## monoclinic hafnia [P21/c], Al–Zr defect pair (Al_Hf–Zr_Hf), charge 0, spin 1/2, about C1 symmetry, nucleus: O with 1 Al at 1.85 Å and 2 Hf at 2.04 to 2.13 Å, 2.65 Å from the atom with the most spin
HSE results
remark: a lower, rearranged state exists
principal ¹⁷O hyperfine value (smallest in size): -0.90 MHz
principal ¹⁷O hyperfine value (middle in size): -0.97 MHz
principal ¹⁷O hyperfine value (largest in size): -19.3 MHz
core-polarization part of the isotropic ¹⁷O hyperfine coupling: 4.88 MHz